ferroelectric orthorhombic ZrO2, W-on-Zr substitution (WZr); r2SCAN with HSE06 band edges (remark: a further charge may be stable); highest stable defect charge state: 2 e
formation of SiF(OSiH3)3 and H2 from HF and SiH(OSiH3)3 in aqueous solution, undissociated molecules at 1 mol/L in pure water, no explicit solvent; ωB97M-V/SMD//B3LYP-D4 (remark: checked against only a few measurements; the continuum hydrates HF too weakly); reaction free energy at 25 °C: -117.5 kJ/mol; electronic reaction energy: -113.9 kJ/mol
T-phase (P42/nmc) Hf0.5Zr0.5O2 (101) film with 6 layers of metal ions and vacuum on both sides, indexed on a 3.6 × 3.6 × 5.2 Å cell, Hf and Zr in alternate planes, bare, doped with 1 Ge for Hf per 45 Å² cell, dopants in the middle layers; r2SCAN+rVV10 (remark: not checked against measurements); Ge dopant formation energy with rutile GeO2 as source and monoclinic HfO2 as sink: 0.154 eV per Ge; magnitude of the change in the vacuum-level step ΔE_vac due to doping: 0.03 eV
vanadium on W's site beside C on S's site in free-standing monolayer 2H-WS2; HSE06 (remark: such sites, shapes and spins missed their lab check); Q_B(V) at q = -1: 1.48 e; d_NN(C–V), q = -1: 1.93 angstrom; Q_B(C) at q = -1: -0.97 e; spin magnetic moment per supercell, charge state -2: 1 μ_B; d_NN(V–C), q = -2: 1.97 angstrom; Q_B(V) at q = -2: 1.49 e
clean NiSi(010) slab (Miller indices referred to the Pnma cell with b shortest), Co atom (bonded to 4 C, and to 2 Si and 2 Ni of the surface) of intact adsorbed CoCp(CO)2, coverage 0.89 per nm²; r2SCAN+rVV10 (remark: the thin slab distorts; the surface is metastable, as it has a lower form; partly dissociated, with a bond stretched by over 18%; a bond of the surface opens); height above the topmost non-hydrogen atom of the adsorbate-free surface: 1.2 angstrom
bare Ru(0001) as against amorphous HfO2 with 6.7 × 10¹⁴ OH/cm², initial uptake of (cyclopentadienyl)trimethoxohafnium after the inhibitor bis(dimethylamino)dimethylsilane (100 Pa; a full layer wherever it stays), precursor at 10 Pa; transition-state theory on rev-vdW-DF2//r2SCAN+rVV10 (no better than guessing on published processes) (remark: this method missed its lab check on sticking probabilities; first steps on ideal surfaces, not a film's selectivity; one patch of a glass that a learned potential made; this approach missed its lab check on selectivity; uptake on HfO2 is rough; uptake on Ru(0001) may be too high); log10 of the uptake rate ratio of Ru(0001) to HfO2 at 150 °C: -0.8; log10 of the uptake rate ratio of Ru(0001) to HfO2 at 250 °C: -0.4; log10 of the uptake rate ratio of Ru(0001) to HfO2 at 350 °C: -0.1
amorphous In-Zn-O with In:Zn = 1:2, Zn atom (bonded to 4 O; 4.00 Å from the defect) at interstitial H (charge -1; as H on metal; nearest metals In at 1.9 Å, In at 1.9 Å, In at 3.1 Å, Zn at 3.1 Å and Zn at 3.2 Å); HSE06 on r2SCAN geometries (remark: such values missed their lab check; a learned potential made the glass; usually not the lowest form at this charge); nuclear quadrupole coupling constant C_Q of ⁶⁷Zn: -15.9 MHz
Si–O bond cleavage by NH3 in the low-k organosilicate cluster model Si(OSiH3)2(CH3)-OSiH3 in aqueous solution, 3 further explicit waters, etchant at 1 mol/L, associative path; LC-ωPBE-D3(BJ)/SMD//B3LYP-D4 (remark: this method missed its lab check; the change with temperature is unreliable); log10 of the Eyring rate constant per bond (s⁻¹) at 80 °C and 1 M etchant: -8.8
P42/nmc Al:HfO2 (12.5% Al on the cation sublattice, 3.12% compensating V_O on the O sublattice, dopants filling adjacent (010) cation planes in sequence, indexed in the polar-phase cell), stress-free, Hf28Al4O62 cell; r2SCAN+rVV10 (remark: the tetragonal cell is distorted, and is tetragonal only on average); volumetric mass density: 9.820 g/cm³; effective polar optical phonon frequency: 231 cm⁻¹
cubic CaCu4In (space group F-43m), r2SCAN structure; HSE06 + Boltzmann transport with a constant relaxation time (remark: the same calculation in r2SCAN missed its lab check on Hall coefficients for a constant mean free path; the mean Hall coefficient's sign depends on the scattering that is assumed); ordinary R_H (295 K, B → 0): -0.625 ×10⁻¹⁰ m³/C
Σ9 [1-10] (5 5 11)/(1 1 13) ATGB in fcc Cu; PBEsol (remark: the same calculation in r2SCAN missed its lab check; may depend on the cell's size); grain-boundary energy, γ_GB: 0.710 J m⁻²
perovskite-type NdScO3, stress-free, space group Pnma, pseudocubic axes a ≤ b ≤ c; PBEsol on r2SCAN+rVV10 geometries (remark: not checked against measurements); average BEC of O along a: -2.56 e; average Born dynamical charge of O along b: -2.73 e; Born effective charge along c averaged over all O ions: -2.73 e
adsorbate-free Ir(111), Cl atom (in BCl2; bonded to B) of the adsorbed product of the step BCl3 → BCl2* + Cl*, coverage 0.98 per nm²; r2SCAN ΔSCF on r2SCAN+rVV10 geometries (remark: not checked against measurements; the product may have lower forms); ΔE_B(Cl 2p3/2) relative to B-bonded Cl in BCl3 gas with the surface's pre-adsorption work function added: -2.98 eV; initial-state contribution to the chlorine 2p3/2 chemical shift from chlorine bonded to boron in BCl3 vapour, corrected by adding the adsorbate-free substrate's work function: -0.20 eV; final-state contribution to the Cl 2p3/2 core-level shift relative to Cl bonded to B in gas-phase BCl3, with the work function of the adsorbate-free surface added: -2.78 eV
Al adatom on Al/Ta-terminated D022 Al3Ta(112), ideal cut; RPBE + transition-state theory with r2SCAN vibrations (remark: the same calculation in r2SCAN missed its lab check on pure metals' adatoms; uses lower magnetic states in which it wasn't relaxed); log10 of the in-plane defect diffusivity perpendicular to [11-1] in cm²/s at 300 °C: -5.4; log10(δD_s / cm³ s⁻¹) at 100 °C across [11-1], stoichiometric crystal: -22.6; log10(δD_s / cm³ s⁻¹) at 300 °C across [11-1], stoichiometric crystal: -18.1; log10(δD_s / cm³ s⁻¹) at 400 °C across [11-1], stoichiometric crystal: -16.9
amorphous In-Zn-O with In:Zn = 1:5, O atom (neighbours Zn at 1.95 Å (which has 4 O), Zn at 2.01 Å (4 O), Zn at 2.01 Å (4 O), In at 2.19 Å (5 O)), defect-free, quenched sample 2; r2SCAN (remark: not checked against measurements; a learned potential made the glass); initial-state chemical shift of the O 1s binding energy from its mean in the defect-free film: 0.08 eV
gas-phase dissociative ionization e⁻ + PhCOOH → C7H5O2⁺ (SMILES [O]C(=O)c1ccccc1) (rearranged) + H + 2 e⁻, parent molecule: benzoic acid; PBE0-D3(BJ)//ωB97X-D3(BJ); thermochemical reaction threshold ΔE(0 K): 12.01 eV
cubic Rh (space group Fm-3m), O bound to a monovacancy, O next to 3 Rh, including the vacancy's formation, O taken from O2 gas; r2SCAN+rVV10 on rescaled r2SCAN geometries (remark: not checked against measurements); solution energy without ZPE correction: 1.37 eV; zero-point-corrected dissolution energy (zero-point term from r²SCAN): 1.39 eV
C2H4 adsorbed on the amorphous Al2O3 surface carrying 7.2 OH per square nanometre, coverage 0.90 per nm², intact; r2SCAN+rVV10 (remark: one small patch, and a learned potential made the glass; the surface is metastable, as it has a lower form); Q_Bader(adsorbate), net: 0.02 e; adsorption-induced change in vacuum level, ΔE_vac: -0.22 eV
gas-phase ion-pair formation e⁻ + GeH3(NEt2) → GeH3⁻ + NEt2⁺ (rearranged) + e⁻; PBE0-D3(BJ)//ωB97X-D3(BJ) (remark: not checked against measurements); thermochemical reaction threshold ΔE(0 K): 6.40 eV
amorphous In-Ga-Zn oxide (In:Ga:Zn = 2:1:3), In atom (neighbours O at 2.07, 2.09, 2.16 and 2.51 Å; nearest metal Ga at 2.96 Å; 2.2 Å from the defect) at an O vacancy holding one H (charge 0; as H on metal; the missing O was bonded to 2 In, 1 Ga and 1 Zn; nearest metals Zn at 2.1 Å, In at 2.2 Å, In at 2.2 Å, Ga at 2.2 Å and Zn at 3.4 Å); r2SCAN (remark: not checked against measurements; a learned potential made the glass; this method's Ga and In couplings were 30 to 70% too small in two measured radicals; the isotropic part lacks core polarization; this form is never the stable one in HSE06); isotropic hyperfine interaction with the indium-115 nucleus: 1325 MHz; ¹¹⁵In A-tensor principal value (smallest by absolute value): 1252 MHz; ¹¹⁵In hyperfine coupling tensor principal component (intermediate in magnitude): 1258 MHz; strongest principal hyperfine coupling to the indium-115 nucleus: 1465 MHz
dissociative electron ionisation of an isolated TiF(NH2) molecule into TiF⁺, neutral NH2 and 2 outgoing electrons; B2GP-PLYP-D3(BJ)//ωB97X-D3(BJ) (remark: not checked against measurements); thermochemical reaction threshold ΔE(0 K): 10.93 eV
one Rh atom on free-standing graphene with a 21.8° tilt boundary of pentagons and heptagons; HSE06+rVV10 on r2SCAN+rVV10 geometries (remark: the same calculation in r2SCAN+rVV10 missed its lab check); −ΔE_ads at the most stable site, relative to the free atom: 1.65 eV; energy of the transition state for crossing the sheet, with the free atom as zero: 4.43 eV; ΔE_min (ref. adatom on pristine sheet): -0.38 eV; ΔE_TS for passing through the sheet (ref. adatom on pristine sheet): 5.70 eV
the gas-phase ion-pair formation e⁻ + SiCl2(AsH3) → SiCl2⁻ + AsH3⁺ + e⁻; CCSD(T)//ωB97X-D3(BJ) (remark: not checked against measurements); thermochemical reaction threshold ΔE(0 K): 8.66 eV
single H2O molecule on a pristine freestanding hexagonal SiO2 bilayer, in its well within the opening; HSE06-D3(BJ) on r2SCAN+rVV10 geometries; calculated HOMO–LUMO gap at the Γ point in a periodic sheet of 84 atoms: 7.35 eV
the reactant complex of the gas-phase reaction Si(CH3)3(N(CH3)2) + Si(OOH)(OSiH3)3 → Si(CH3)3(OOSi(OSiH3)3) + HN(CH3)2, singlet; second reactant: a molecular model of a hydroperoxide; surface modeled: silica; ωB97M-V//ωB97X-D3(BJ) (remark: not checked against measurements); enthalpy at 298 K with respect to the infinitely separated reactants: -55.0 kJ/mol
cubic Au (space group Fm-3m), freestanding 1.86-nm-thick (100)-oriented thin film, 9 atomic layers, 300 K, current along [001]; r2SCAN (remark: not checked against measurements); G_ball/W (ΔE_F = -0.2 eV): 19.6 G₀/nm; G_ball/W (ΔE_F = -0.1 eV): 19.4 G₀/nm; G_ball/W (ΔE_F = +0.1 eV): 19.6 G₀/nm; G_ball/W (ΔE_F = +0.2 eV): 20.4 G₀/nm
c-BAs, Sb-on-As substitution (SbAs), neutral, 1e20 defects/cm³, 300 K, relaxation-time approximation; HSE06 (partly with r2SCAN force constants) + T-matrix and Boltzmann transport (remark: the same calculation in r2SCAN missed its lab check); cut-off frequency below which phonon modes account for 50% of the lattice heat conduction: 4.6 THz; phonon mean free path at 50% cumulative thermal conductivity: 220 nm
single In atom on suspended single-layer 1T-PtS2 with one V_S in the top face, where it lands from above, in a periodic sheet of 47 atoms; HSE06+rVV10 on r2SCAN+rVV10 geometries; top filled electronic level, measured from the vacuum level on the side where the atom sits: -5.86 eV; E_LUMO vs. vacuum level on the side with the atom: -4.77 eV
monoclinic InGaZnO4 (space group P2/m), pair made of a Hf-on-In substitution and an O interstitial (Hf_In–O_i), Ga and Zn ordered in rows, charge 0, spin 1/2, on the In site with 6 O at a mean 2.19 Å, about Cs symmetry, nucleus: Hf with 7 O at 2.08 to 2.19 Å, part of the defect, 2.08 Å from the atom with the most spin; PBEsol on HSE06 geometries (remark: this charge is never the stable one; the isotropic part lacks core polarization); isotropic hyperfine coupling constant of ¹⁷⁷Hf: -21.6 MHz; axial part (A∥ − A_iso)/2 of the ¹⁷⁷Hf hyperfine tensor: -0.66 MHz
interstitial H near the interface of amorphous ZrO2 on amorphous Al2O3, 5.8 Å into the amorphous ZrO2 from interface 2, bonded to 1 O at charge +1, bonded to 2 Zr at charge -1; HSE06 (remark: one site in one model); net spin magnetic moment in charge state -1: 0.00 μ_B; d(H–Zr), shortest bond of the H atom, q = -1: 2.007 angstrom; IAO charge on the hydrogen atom (q = -1): -0.26 e
the gas-phase dissociative electron attachment e⁻ + TaCl(OMe) → Ta(OMe) + Cl⁻; CCSD(T)//ωB97X-D3(BJ) (remark: not checked against measurements; a ground state's spin is unsure; spin-contaminated); thermochemical reaction threshold ΔE(0 K): 1.78 eV
AlN (wurtzite, P6_3mc), (0001) film at 0% biaxial strain; LDA (remark: the same calculation in r2SCAN+rVV10 missed its lab check); electromechanical coupling coefficient k_t²: 8.0 %